| formula | space group | case | method | result |
|---|---|---|---|---|
| HfTi4N5 | I4/mmm | (112) surface | r2SCAN meta-GGA | electron work function 2.54 eV |
| CsTi₂₄Ta₆Ga₉C₁₈O₆ | P-62m | - | r2SCAN meta-GGA | heat of formation -1.21 eV atom⁻¹ |